Calculated properties

formula; symmetry; system; expt.; theory; remark; result
ferroelectric LiNbO3; R3c; (11-20) surface, 10.3 Å film; -; PBE; doubtful: it includes the strain energy of another functional's geometry; surface energy per unit area 0.93 J m⁻²
W2MoS3O6; Cmmm, #65; -; -; PET-OMAD-S (machine-learned potential); -; "isotropic shear modulus μ (Hill approximation) 74.30 GPa; VRH Young's modulus 186.3 GPa; Γ-point frequency of the computational cell's topmost phonon branch 895.6 cm⁻¹; polycrystalline Poisson's ratio ν (Hill average) 0.254; polycrystalline longitudinal sound velocity 6.716 km/s; aggregate shear-wave velocity VS 3.857 km/s"
Sb2Te3; C2/m, #12; -; Sb2Te3 (R-3m): density = 6.5 g/cm³ (300 K); PBE+D3(BJ); -; "length of lattice vector a 7.398 angstrom; b lattice parameter 4.260 angstrom; mass density 6.488 g/cc; average nearest-neighbor distance ⟨dNN⟩ 3.027 angstrom; average distance from Sb to its 6 nearest neighbors 3.074 angstrom"
Li2PbGeS4; I-42m, #121; neutral vacant Li site (Va_Li), 32-atom supercell; -; r2SCAN; -; "mean outward displacement of first-shell atoms from the defect site 0.003 angstrom; maximum displacement of a host atom from its unrelaxed position 0.256 angstrom"
Ga4SbAs3; P-43m, #215; neutral vacant Sb site (Va_Sb), 32-atom supercell; GaAs0.75Sb0.25 (alloy, F-43m): band gap = 1.08 eV (film, 300 K, photoemission); HSE06; -; "calculated widest gap in the density of states around EF 0.701 eV; calculated E_LUMO − E_HOMO 0.000 eV; net magnetic moment of the simulation cell (spin only) 1 Bohr magnetons; largest on-site spin moment 0.026 Bohr magnetons"
orthorhombic PdSi; -; (001) surface plane, 9.1 Å thin film; -; r2SCAN; -; work function φ 4.78 eV
chalcopyrite ZnSnAs2; I-42d, #122; (110) surface plane, 8.3 Å thin film; bulk ZnSnAs2 (I-42d): band gap = 0.7 eV; SCAN; -; calculated minimum direct energy gap 0.950 eV
NaLi3C2O6; C2/m; -; -; PBEsol; -; volume 10.3 Å³ per atom
Ca2SnO4; Pbam, #55; (010) surface plane, 9.7 Å thin film; bulk Ca2SnO4 (Pbam): band gap = 5.05 eV; PBEsol; -; calculated minimum direct energy gap 2.809 eV
In4BP5; Cm, #8; -; -; rSCAN; -; calculated band gap 0.53 eV
In2AlGa5; Fmmm, #69; -; -; PET-OMat-S (machine-learned potential); doubtful: it relaxed to a cell whose proportions differ from the given one's by over 8%; heat of formation 0.05 eV atom⁻¹
PtTe2; P-3m1; -; -; PBE; doubtful; density of electronic states g(E) within roughly 0.4 eV on either side of the Fermi level 0.376 states/eV per atom